Relaxed structures from a DFT study of interstitial Na at the threading edge (a-type) dislocation in GaN (P63mc)

They can include metastable forms and reference structures, such as a clean host or a free molecule. Learned potentials proposed many of the starting structures, and made any amorphous part.

The defect in the dipole's cell (Ga340N340Na, net moment 1 μB), relaxed in r2SCAN:
681
Lattice="27.1075 0 -0.0001 1.6682 27.6389 -0.0003 0 0 10.3674" pbc="T T T"
Ga 19.435 0.184 0.007
Ga 22.791 0.179 0.002
Ga 16.025 0.364 0.009
Ga 26.21 0.361 0.002
Ga 2.514 0.552 0.002
Ga 12.64 0.55 0.004
Ga 5.908 0.709 0.002
Ga 9.262 0.711 0.003
Ga 21.123 2.892 0.001
Ga 24.442 2.939 0
Ga 17.809 2.951 0.001
Ga 0.713 3.095 0
Ga 14.447 3.115 0.001
Ga 4.132 3.296 0
Ga 11.044 3.32 0
Ga 7.592 3.475 0.002
Ga 18.034 8.441 0
Ga 21.157 8.381 0
Ga 24.289 8.404 0
Ga 27.4 8.515 0
Ga 14.949 8.58 0
Ga 19.638 11.188 0.002
Ga 22.707 11.157 0.001
Ga 25.767 11.24 0
Ga 16.603 11.325 0.001
Ga 21.18 13.926 0.002
Ga 24.228 13.955 0.001
Ga 18.162 14.062 0.003
Ga 22.721 16.629 0.001
Ga 19.692 16.748 0.004
Ga 16.753 17.047 0.002
Ga 13.76 17.244 0.002
Ga 7.644 17.406 -0.001
Ga 10.72 17.374 0.001
Ga 18.419 19.782 0.016
Ga 15.393 19.974 0.008
Ga 12.315 20.11 0.003
Ga 6.073 20.152 0
Ga 9.2 20.172 0.001
Ga 17.261 22.643 0.008
Ga 14.052 22.808 0.004
Ga 7.615 22.916 0
Ga 10.834 22.902 0.001
Ga 22.775 25.02 0.019
Ga 19.244 25.277 0.021
Ga 26.285 25.259 0.002
Ga 15.877 25.428 0.007
Ga 2.585 25.458 -0.001
Ga 5.935 25.6 0
Ga 9.242 25.646 0.001
Ga 12.544 25.584 0.002
Ga 21.257 19.121 0.207
Ga 20.246 22.657 0.211
N 21.157 8.386 1.95
N 24.29 8.41 1.949
N 18.033 8.45 1.95
N 27.402 8.527 1.946
N 14.943 8.595 1.947
N 3.333 8.744 1.938
N 11.929 8.812 1.935
N 6.16 9.152 1.891
N 9.115 9.198 1.885
N 19.644 11.205 1.943
N 22.705 11.172 1.941
N 16.613 11.347 1.943
N 25.757 11.258 1.94
N 1.654 11.464 1.937
N 13.622 11.555 1.939
N 4.586 11.778 1.923
N 10.689 11.832 1.922
N 7.632 11.927 1.917
N 21.185 13.952 1.933
N 24.214 13.982 1.933
N 18.18 14.094 1.94
N 27.203 14.188 1.934
N 15.201 14.312 1.94
N 3.059 14.464 1.933
N 12.225 14.532 1.935
N 6.097 14.629 1.931
N 9.179 14.65 1.932
N 22.705 16.687 1.921
N 19.719 16.818 1.932
N 25.666 16.889 1.925
N 16.765 17.068 1.941
N 1.523 17.176 1.935
N 4.559 17.349 1.937
N 13.77 17.264 1.942
N 7.64 17.417 1.939
N 10.724 17.388 1.94
N 24.095 19.55 1.892
N 18.394 19.807 1.939
N 27.018 19.882 1.929
N 15.383 19.993 1.945
N 2.965 20.059 1.938
N 12.311 20.12 1.946
N 6.072 20.157 1.943
N 9.198 20.177 1.945
N 24.993 22.485 1.93
N 28.261 22.7 1.944
N 4.387 22.839 1.949
N 22.787 0.146 1.972
N 19.436 0.151 1.975
N 16.032 0.327 1.971
N 26.208 0.323 1.965
N 2.512 0.517 1.964
N 12.642 0.52 1.968
N 5.906 0.687 1.97
N 9.26 0.692 1.971
N 17.811 2.927 1.966
N 21.123 2.871 1.965
N 24.44 2.912 1.964
N 0.712 3.062 1.963
N 14.447 3.086 1.966
N 4.131 3.261 1.968
N 11.044 3.288 1.969
N 7.591 3.466 1.982
N 19.514 5.63 1.959
N 22.762 5.617 1.958
N 16.251 5.721 1.961
N 26.034 5.684 1.959
N 2.256 5.843 1.963
N 12.935 5.892 1.964
N 5.676 6.115 1.974
N 9.522 6.168 1.973
N 21.282 19.527 1.956
N 20.45 22.469 1.996
N 17.27 22.629 1.954
N 14.045 22.802 1.955
N 7.613 22.908 1.952
N 10.83 22.896 1.954
N 22.777 24.973 1.99
N 19.267 25.217 1.981
N 26.286 25.221 1.965
N 2.585 25.427 1.958
N 15.879 25.401 1.966
N 5.933 25.578 1.96
N 9.24 25.63 1.962
N 12.542 25.566 1.963
Ga 19.458 2.009 2.596
Ga 22.783 2.006 2.594
Ga 16.093 2.164 2.597
Ga 26.161 2.16 2.594
Ga 2.461 2.351 2.596
Ga 12.704 2.359 2.598
Ga 5.891 2.541 2.6
Ga 9.29 2.549 2.6
Ga 21.134 4.717 2.594
Ga 17.861 4.773 2.593
Ga 24.411 4.757 2.593
Ga 0.627 4.895 2.593
Ga 14.55 4.921 2.594
Ga 4.021 5.092 2.599
Ga 11.166 5.124 2.598
Ga 7.582 5.326 2.636
Ga 19.575 7.472 2.595
Ga 22.731 7.458 2.594
Ga 25.886 7.523 2.594
Ga 16.437 7.561 2.595
Ga 1.901 7.663 2.595
Ga 13.342 7.713 2.595
Ga 4.931 7.875 2.596
Ga 10.341 7.922 2.593
Ga 21.165 10.221 2.594
Ga 24.255 10.244 2.594
Ga 18.087 10.288 2.595
Ga 15.049 10.438 2.593
Ga 27.323 10.363 2.593
Ga 3.226 10.581 2.589
Ga 12.057 10.649 2.588
Ga 6.145 10.945 2.588
Ga 9.141 10.981 2.587
Ga 19.646 13.032 2.594
Ga 22.706 12.995 2.592
Ga 25.762 13.085 2.591
Ga 16.628 13.185 2.593
Ga 1.658 13.3 2.587
Ga 13.645 13.396 2.589
Ga 4.621 13.589 2.589
Ga 10.674 13.639 2.59
Ga 7.644 13.722 2.589
Ga 21.178 15.766 2.589
Ga 24.233 15.793 2.591
Ga 18.176 15.925 2.595
Ga 27.228 16.015 2.585
Ga 15.209 16.154 2.591
Ga 3.088 16.289 2.588
Ga 6.117 16.444 2.59
Ga 12.216 16.356 2.592
Ga 9.176 16.465 2.591
Ga 22.676 18.482 2.612
Ga 19.767 18.656 2.62
Ga 25.654 18.699 2.578
Ga 16.832 18.911 2.592
Ga 1.493 19.008 2.586
Ga 13.813 19.097 2.594
Ga 4.544 19.175 2.589
Ga 7.641 19.243 2.59
Ga 10.741 19.215 2.592
Ga 18.84 21.598 2.606
Ga 26.741 21.695 2.577
Ga 15.61 21.818 2.588
Ga 2.817 21.883 2.582
Ga 12.412 21.95 2.589
Ga 6.02 21.986 2.587
Ga 9.219 22.007 2.589
Ga 20.938 24.186 2.64
Ga 24.615 24.29 2.596
Ga 17.516 24.451 2.589
Ga 28.051 24.517 2.587
Ga 14.169 24.633 2.591
Ga 4.297 24.668 2.588
Ga 7.599 24.743 2.59
Ga 10.876 24.731 2.591
Ga 22.771 26.87 2.598
Ga 19.357 27.041 2.604
Ga 26.208 27.059 2.592
Ga 15.961 27.234 2.596
Ga 2.519 27.257 2.592
Ga 5.91 27.418 2.592
Ga 12.586 27.408 2.594
Ga 9.252 27.474 2.594
Ga 7.651 8.441 2.717
Ga 23.806 21.219 2.702
N 19.578 7.47 4.542
N 22.73 7.458 4.541
N 25.879 7.523 4.539
N 16.447 7.555 4.54
N 1.885 7.657 4.533
N 13.365 7.698 4.533
N 4.902 7.852 4.524
N 10.381 7.893 4.52
N 7.657 8.149 4.511
N 21.165 10.211 4.536
N 24.259 10.235 4.535
N 18.083 10.274 4.536
N 27.33 10.349 4.532
N 15.045 10.418 4.534
N 3.238 10.561 4.528
N 12.052 10.628 4.527
N 6.163 10.9 4.506
N 9.13 10.94 4.502
N 19.639 13.015 4.531
N 22.71 12.983 4.529
N 25.774 13.072 4.528
N 16.617 13.164 4.533
N 1.678 13.278 4.527
N 13.63 13.372 4.531
N 4.64 13.564 4.521
N 10.661 13.615 4.521
N 7.647 13.7 4.516
N 21.175 15.744 4.518
N 24.236 15.787 4.52
N 18.169 15.905 4.531
N 27.244 15.995 4.522
N 15.196 16.128 4.534
N 3.104 16.268 4.527
N 12.204 16.336 4.531
N 6.125 16.428 4.527
N 9.173 16.449 4.528
N 22.668 18.479 4.515
N 19.758 18.62 4.534
N 25.655 18.688 4.506
N 16.821 18.882 4.534
N 1.497 18.992 4.529
N 13.807 19.08 4.538
N 4.548 19.164 4.533
N 7.641 19.234 4.535
N 10.738 19.204 4.537
N 23.654 21.308 4.533
N 18.77 21.592 4.55
N 26.733 21.699 4.532
N 15.601 21.815 4.548
N 2.818 21.886 4.538
N 12.411 21.95 4.546
N 6.02 21.989 4.542
N 9.218 22.01 4.544
N 19.456 2.025 4.561
N 22.786 2.028 4.559
N 16.097 2.182 4.559
N 26.163 2.194 4.555
N 2.462 2.386 4.558
N 12.705 2.388 4.561
N 5.893 2.565 4.568
N 9.289 2.57 4.569
N 21.134 4.729 4.552
N 17.864 4.785 4.552
N 24.41 4.774 4.551
N 0.623 4.92 4.551
N 14.559 4.937 4.553
N 4.017 5.121 4.56
N 11.172 5.148 4.561
N 7.587 5.336 4.593
N 20.972 24.185 4.595
N 24.623 24.321 4.563
N 17.517 24.478 4.559
N 28.049 24.541 4.552
N 4.296 24.688 4.55
N 10.876 24.745 4.553
N 14.17 24.651 4.555
N 7.598 24.758 4.551
N 22.775 26.887 4.573
N 19.368 27.046 4.569
N 26.212 27.097 4.557
N 2.52 27.292 4.554
N 15.961 27.264 4.559
N 5.911 27.444 4.557
N 12.584 27.432 4.56
N 9.252 27.495 4.559
Ga 24.994 22.49 5.144
Ga 19.432 0.17 5.188
Ga 22.789 0.174 5.185
Ga 16.038 0.342 5.189
Ga 26.211 0.362 5.185
Ga 12.643 0.548 5.187
Ga 2.515 0.553 5.185
Ga 5.908 0.71 5.185
Ga 9.262 0.711 5.186
Ga 17.81 2.947 5.185
Ga 21.122 2.889 5.184
Ga 24.441 2.938 5.183
Ga 0.713 3.096 5.183
Ga 14.451 3.109 5.184
Ga 4.132 3.296 5.184
Ga 11.045 3.32 5.183
Ga 7.593 3.476 5.185
Ga 19.515 5.638 5.182
Ga 22.761 5.627 5.182
Ga 16.256 5.73 5.18
Ga 26.031 5.698 5.18
Ga 2.251 5.858 5.176
Ga 12.944 5.901 5.174
Ga 5.679 6.14 5.171
Ga 9.519 6.2 5.169
Ga 18.035 8.442 5.184
Ga 21.157 8.382 5.184
Ga 24.289 8.406 5.183
Ga 27.399 8.517 5.183
Ga 14.95 8.58 5.183
Ga 3.329 8.725 5.182
Ga 11.941 8.79 5.18
Ga 6.197 9.097 5.162
Ga 9.091 9.143 5.158
Ga 19.64 11.193 5.185
Ga 22.706 11.162 5.184
Ga 25.764 11.246 5.183
Ga 16.606 11.33 5.184
Ga 1.667 11.443 5.18
Ga 13.615 11.531 5.181
Ga 4.61 11.75 5.176
Ga 10.673 11.804 5.176
Ga 7.637 11.902 5.174
Ga 21.181 13.941 5.184
Ga 24.218 13.974 5.182
Ga 18.171 14.079 5.183
Ga 27.22 14.166 5.179
Ga 15.188 14.288 5.183
Ga 3.081 14.44 5.179
Ga 12.211 14.509 5.182
Ga 6.109 14.612 5.179
Ga 9.175 14.633 5.18
Ga 22.688 16.695 5.182
Ga 19.726 16.81 5.186
Ga 25.676 16.874 5.172
Ga 16.758 17.044 5.185
Ga 1.537 17.153 5.178
Ga 13.763 17.243 5.185
Ga 4.57 17.333 5.181
Ga 7.644 17.406 5.182
Ga 10.72 17.374 5.184
Ga 21.271 19.59 5.243
Ga 24.078 19.563 5.151
Ga 18.398 19.78 5.191
Ga 27.012 19.866 5.171
Ga 15.389 19.978 5.187
Ga 2.966 20.05 5.18
Ga 12.313 20.111 5.186
Ga 6.074 20.152 5.183
Ga 9.199 20.172 5.184
Ga 20.524 22.314 5.238
Ga 17.27 22.646 5.184
Ga 28.264 22.708 5.165
Ga 4.39 22.85 5.179
Ga 14.048 22.808 5.184
Ga 7.615 22.917 5.183
Ga 10.832 22.902 5.184
Ga 22.77 24.997 5.199
Ga 19.286 25.19 5.199
Ga 26.287 25.263 5.186
Ga 15.885 25.425 5.186
Ga 2.587 25.46 5.183
Ga 5.936 25.601 5.183
Ga 9.243 25.647 5.185
Ga 12.545 25.585 5.185
N 26.21 0.326 7.148
N 2.514 0.519 7.148
N 21.123 2.872 7.148
N 24.44 2.912 7.148
N 0.713 3.063 7.147
N 14.445 3.089 7.149
N 19.514 5.63 7.143
N 22.762 5.616 7.142
N 16.251 5.721 7.145
N 26.035 5.684 7.143
N 2.257 5.842 7.146
N 12.934 5.893 7.147
N 18.033 8.45 7.133
N 21.157 8.385 7.133
N 24.29 8.408 7.132
N 27.403 8.525 7.13
N 14.943 8.595 7.131
N 3.334 8.743 7.122
N 11.929 8.813 7.119
N 6.16 9.152 7.075
N 9.115 9.199 7.069
N 19.644 11.203 7.126
N 22.705 11.169 7.125
N 16.612 11.345 7.126
N 25.759 11.254 7.123
N 1.656 11.461 7.121
N 13.622 11.555 7.123
N 4.587 11.778 7.107
N 10.689 11.832 7.105
N 7.633 11.927 7.101
N 21.185 13.947 7.117
N 24.217 13.973 7.114
N 18.178 14.089 7.121
N 27.207 14.179 7.117
N 15.201 14.312 7.125
N 3.061 14.462 7.117
N 12.225 14.532 7.119
N 6.098 14.629 7.114
N 9.179 14.649 7.115
N 22.71 16.663 7.101
N 19.719 16.8 7.115
N 25.68 16.869 7.106
N 16.764 17.07 7.127
N 1.527 17.173 7.118
N 4.562 17.348 7.12
N 13.769 17.264 7.125
N 7.641 17.417 7.122
N 10.724 17.387 7.124
N 21.292 19.502 7.115
N 24.138 19.499 7.068
N 18.387 19.815 7.128
N 27.032 19.882 7.116
N 15.38 19.993 7.129
N 2.974 20.061 7.122
N 12.31 20.12 7.13
N 6.076 20.157 7.127
N 9.199 20.177 7.129
N 20.386 22.508 7.103
N 25.106 22.52 7.095
N 17.228 22.653 7.139
N 28.304 22.713 7.12
N 4.401 22.843 7.132
N 14.034 22.806 7.139
N 7.616 22.91 7.136
N 10.828 22.897 7.138
N 2.591 25.434 7.142
N 15.871 25.41 7.148
N 5.935 25.581 7.144
N 9.24 25.631 7.146
N 12.54 25.569 7.147
N 22.787 0.146 7.156
N 19.436 0.151 7.158
N 16.027 0.334 7.152
N 12.639 0.523 7.151
N 5.906 0.689 7.153
N 9.26 0.693 7.155
N 17.811 2.927 7.15
N 4.132 3.262 7.151
N 11.043 3.289 7.153
N 7.591 3.467 7.166
N 5.676 6.115 7.158
N 9.521 6.169 7.157
N 22.776 24.969 7.176
N 19.246 25.235 7.161
N 26.293 25.232 7.151
Ga 22.676 18.457 7.732
Ga 19.776 18.637 7.732
Ga 18.784 21.644 7.714
Ga 20.884 24.211 7.748
Ga 19.459 2.01 7.778
Ga 22.782 2.006 7.777
Ga 16.09 2.169 7.778
Ga 26.162 2.162 7.778
Ga 2.462 2.353 7.78
Ga 12.703 2.361 7.781
Ga 5.892 2.542 7.783
Ga 9.289 2.55 7.783
Ga 21.134 4.718 7.777
Ga 17.861 4.773 7.777
Ga 24.411 4.757 7.776
Ga 0.628 4.895 7.777
Ga 14.549 4.923 7.777
Ga 4.021 5.092 7.783
Ga 11.166 5.125 7.781
Ga 7.582 5.327 7.819
Ga 19.575 7.472 7.778
Ga 22.731 7.457 7.778
Ga 25.886 7.522 7.777
Ga 16.437 7.561 7.778
Ga 1.902 7.663 7.779
Ga 13.342 7.713 7.778
Ga 4.932 7.875 7.779
Ga 10.341 7.922 7.776
Ga 21.165 10.219 7.777
Ga 24.256 10.242 7.777
Ga 18.086 10.287 7.778
Ga 15.049 10.437 7.777
Ga 27.324 10.361 7.776
Ga 3.228 10.579 7.773
Ga 12.057 10.65 7.772
Ga 6.145 10.944 7.772
Ga 9.141 10.98 7.77
Ga 19.645 13.029 7.775
Ga 22.707 12.992 7.773
Ga 25.765 13.079 7.773
Ga 16.627 13.183 7.775
Ga 1.662 13.295 7.771
Ga 13.645 13.397 7.773
Ga 4.622 13.588 7.773
Ga 10.674 13.639 7.774
Ga 7.644 13.722 7.773
Ga 21.179 15.757 7.769
Ga 24.241 15.78 7.766
Ga 18.171 15.919 7.768
Ga 27.24 16.003 7.77
Ga 15.208 16.155 7.774
Ga 3.093 16.287 7.772
Ga 6.119 16.444 7.774
Ga 12.215 16.356 7.775
Ga 9.177 16.465 7.775
Ga 25.691 18.663 7.769
Ga 16.832 18.914 7.777
Ga 1.508 19.005 7.769
Ga 13.811 19.096 7.776
Ga 4.551 19.174 7.773
Ga 7.643 19.242 7.774
Ga 10.741 19.214 7.775
Ga 24.085 21.171 7.848
Ga 26.822 21.706 7.769
Ga 15.589 21.819 7.767
Ga 2.841 21.885 7.769
Ga 6.027 21.986 7.771
Ga 9.219 22.008 7.773
Ga 12.407 21.95 7.773
Ga 24.626 24.299 7.78
Ga 17.503 24.468 7.768
Ga 28.06 24.526 7.77
Ga 14.165 24.636 7.773
Ga 4.301 24.671 7.771
Ga 7.6 24.744 7.773
Ga 10.875 24.732 7.774
Ga 22.771 26.868 7.777
Ga 19.35 27.056 7.772
Ga 26.211 27.065 7.776
Ga 15.957 27.241 7.777
Ga 2.521 27.261 7.776
Ga 5.911 27.42 7.776
Ga 12.584 27.41 7.777
Ga 9.252 27.475 7.777
Ga 7.651 8.441 7.9
Na 21.486 21.227 8.552
N 23.629 21.297 9.636
N 19.457 2.033 9.744
N 22.786 2.03 9.742
N 16.092 2.195 9.741
N 26.163 2.192 9.739
N 2.462 2.385 9.742
N 12.704 2.389 9.745
N 21.135 4.731 9.735
N 17.864 4.788 9.736
N 24.411 4.775 9.734
N 0.623 4.919 9.735
N 14.557 4.941 9.736
N 4.017 5.12 9.744
N 11.171 5.148 9.745
N 19.578 7.47 9.726
N 22.73 7.458 9.725
N 25.88 7.522 9.722
N 16.446 7.555 9.723
N 1.886 7.656 9.717
N 13.364 7.699 9.716
N 4.902 7.852 9.707
N 10.38 7.893 9.704
N 7.658 8.149 9.694
N 21.165 10.21 9.72
N 24.261 10.233 9.718
N 18.082 10.272 9.72
N 27.332 10.346 9.716
N 15.043 10.416 9.718
N 3.239 10.561 9.712
N 12.051 10.629 9.711
N 6.163 10.9 9.689
N 9.13 10.94 9.686
N 19.636 13.01 9.714
N 22.712 12.978 9.712
N 25.782 13.063 9.711
N 16.61 13.158 9.715
N 1.68 13.278 9.711
N 13.629 13.373 9.715
N 4.641 13.564 9.704
N 10.66 13.616 9.705
N 7.647 13.701 9.7
N 21.176 15.733 9.705
N 24.261 15.762 9.698
N 18.145 15.885 9.706
N 27.247 15.996 9.707
N 15.194 16.132 9.717
N 3.106 16.268 9.71
N 12.203 16.336 9.715
N 6.125 16.429 9.71
N 9.173 16.45 9.712
N 22.711 18.419 9.663
N 19.729 18.581 9.677
N 25.644 18.692 9.698
N 16.837 18.893 9.721
N 1.494 18.992 9.712
N 13.812 19.081 9.721
N 4.547 19.165 9.717
N 7.641 19.235 9.719
N 10.74 19.204 9.721
N 18.853 21.605 9.714
N 26.711 21.701 9.723
N 15.614 21.812 9.73
N 2.81 21.886 9.725
N 12.416 21.949 9.731
N 6.018 21.989 9.727
N 9.219 22.01 9.729
N 20.942 24.248 9.741
N 24.611 24.316 9.747
N 17.516 24.479 9.744
N 28.046 24.538 9.734
N 14.17 24.649 9.738
N 4.295 24.687 9.734
N 10.876 24.744 9.736
N 7.598 24.758 9.735
N 19.358 27.088 9.743
N 26.21 27.095 9.742
N 2.519 27.291 9.739
N 15.96 27.266 9.744
N 5.911 27.444 9.741
N 12.584 27.432 9.744
N 9.252 27.494 9.743
N 5.893 2.564 9.752
N 9.288 2.57 9.753
N 7.587 5.335 9.777
N 22.773 26.896 9.754
Ga 6.197 9.097 10.346
Ga 9.091 9.144 10.342
Ga 24.061 19.568 10.346
Ga 24.951 22.483 10.347
Ga 19.515 5.639 10.366
Ga 22.762 5.627 10.366
Ga 16.255 5.731 10.363
Ga 26.031 5.698 10.363
Ga 2.251 5.857 10.36
Ga 12.942 5.903 10.358
Ga 5.679 6.14 10.355
Ga 9.518 6.2 10.353
Ga 3.329 8.725 10.366
Ga 11.941 8.79 10.364
Ga 1.668 11.443 10.364
Ga 13.615 11.532 10.364
Ga 4.61 11.75 10.36
Ga 10.673 11.804 10.36
Ga 7.636 11.902 10.358
Ga 27.222 14.166 10.364
Ga 15.186 14.289 10.366
Ga 3.082 14.44 10.363
Ga 12.21 14.509 10.366
Ga 6.109 14.612 10.363
Ga 9.175 14.633 10.364
Ga 25.68 16.875 10.362
Ga 1.539 17.154 10.363
Ga 4.571 17.334 10.365
Ga 27.009 19.865 10.358
Ga 2.963 20.05 10.365
Ga 28.251 22.707 10.361
Ga 4.386 22.849 10.365
